Calculated properties

Task: estimate the r²SCAN+rVV10 result for a surface Si atom (bonded to 4 Ni and Si, and to F of the adsorbate; 0.1 Å above the adsorbate-free surface's top heavy atom) beside reacted hexafluorobutadiene (split into C4F5 (on Ni and Si) and F (on Si)) on bare NiSi(010), in the setting Pnma, whose b is the shortest axis (coverage 0.89 per nm²) (remark: the thin slab distorts; the surface is metastable, as it has a lower form; other products may be lower).
Answer: minimum Si–Ni bond length 2.22 angstrom, longest Si-Ni bond distance 2.45 angstrom, Si–Si bond length 2.57 angstrom and Si(surface)-F(adsorbate) bond distance 1.61 angstrom